At the rev-vdW-DF2 level, the band of the O-H stretch of hydrogen-bonded OH bonded to Si (the lower in wavenumber of 2 such; one mode per cell) at the reacting site before the step O-H* + Hf(NEtMe)4 → O-Hf(NEtMe)3* + HNEtMe on amorphous SiO2 surface model (OH coverage = 4.1 nm⁻²) (1.5 nm² cell) (remark: one small patch, and a learned potential made the glass) shows a mean length of the stretching bonds of 0.992 Å.
According to PBEsol, the band of the symmetric C-H stretch of CH3 bonded to Ge (one mode per cell) at the reacting site after the step SiH3CH3(g) → SiH3* + CH3* (at the two atoms of one dimer (bare Ge and bare Ge)) on Si(001)-2×1 with adsorbed H on all spectator sites (2.4 nm² cell) (remark: the product may have lower forms) has a mean length of the stretching bonds of 1.101 Å.
According to PBEsol, the band of the antisymmetric N-C stretch of CH3 bonded to N (mixed with the skeletal bend at Si bonded to two C and two N; rock of CH3 bonded to N; one mode per cell) at the reacting site after the step N-H* + SiMe3(NMe2) → N-SiMe2(NMe2)* + CH4 on β-Si3N4(0001) (NH2: 6.0 nm⁻², NH: 6.0 nm⁻²) (1.5 nm² cell) (remark: the product may have lower forms) has a mean length of the stretching bonds of 1.447 Å.
According to rev-vdW-DF2, the band of the Hf-O stretch of OH bonded to Hf (one mode per cell) at the reacting site after the step O-H* + HfI4 → O-HfI3* + HI on hydroxylated monoclinic HfO2(-111) slab carrying 2.3 bridging and 2.3 terminal OH groups per square nanometer (1.3 nm² cell) (remark: the product may have lower forms) has a mean length of the stretching bonds of 1.991 Å.